First-principles data

r2SCAN run on amorphous Ga-Zn oxide (Ga:Zn = 1:2), 24 Ga atoms, defect-free, quenched sample 5 (remark: such values missed their lab check; a learned potential made the glass) finished: avg. ⁷¹Ga QCC magnitude (C_Q, all sites) = 16.0 MHz, average absolute nuclear quadrupole coupling constant (C_Q) of ⁷¹Ga for the 18 sites with 4-fold oxygen coordination = 15.5 MHz, average absolute nuclear quadrupole coupling constant (C_Q) of ⁷¹Ga for the 5 sites with 5-fold oxygen coordination = 17.6 MHz